Computed values

Q: What does optB86b-vdW give for Ni2Si (Fm-3m)?
A: The min. optical phonon freq. at Γ (imag. as negative) is 240.7 1/cm.

Q: What does PBEsol give for Ge₄S₂SeTe (R3m) (remark: doubtful: it relaxed to a cell whose proportions differ from the given one's by over 8%)?
A: The formation energy from the elements is -0.20 eV/atom.

Task: estimate the PBEsol result for Ta3Mo5 (Imm2) (remark: without LO-TO splitting).
Answer: highest optical phonon frequency at Γ 251 1/cm

Task: estimate the EAM (force field) result for CoCu₅Pt (R3m) ((0001) plane strained biaxially by -2.4%).
Answer: V/N 11.7 Å³ per atom

Q: What does TM give for LaTi2B2 (I4/mmm)?
A: The formation energy from the elements is -0.13 eV/atom.

Q: What does PBEsol give for CdO₃Zr (Pnma) (under 10 GPa)?
A: The V/N is 11.9 Å³ per atom.

Task: estimate the PBEsol result for CeCoRhSiSn (Imm2).
Answer: theoretical density 8.377 g/cm3, ⟨d_NN⟩ 2.497 Å, lattice parameter a 4.040 Å, b lattice parameter 4.107 Å, cell parameter along the c axis 10.72 Å and average distance from the Ce site to its 22 nearest neighbors 3.490 Å

Task: estimate the r2SCAN result for Fe₃V (Pm-3n) (remark: doubtful).
Answer: theoretical density 7.385 g/cm3, ⟨d_NN⟩ 2.375 Å, lattice parameter a 4.614 Å and average distance from the V site to its 12 nearest neighbors 2.579 Å